Simulation summary

When the F-N pair (FO–NO) in hafnium(IV) oxide [Pca21] (charge +1, spin 1/2, on the O site with 3 Hf at a mean 2.10 Å and the O site with 3 Hf at a mean 2.10 Å, about C1 symmetry, nucleus: N with 3 Hf at 2.10 to 2.20 Å, part of the defect and with the most spin) is calculated with HSE06 hybrid DFT (remark: the electron may be partly the host's own), the isotropic ¹⁴N hyperfine coupling a is 19.7 MHz, the axial ¹⁴N hyperfine coupling b (A∥ = a + 2b) is 37.3 MHz, the quadrupole coupling eQVzz/h of ¹⁴N is 5.92 MHz, the field-gradient asymmetry η is 0.16, the net spin on the atom (in its Voronoi cell) is 0.844 electrons and the net s spin on the atom (in its PAW sphere) is 0.018 electrons.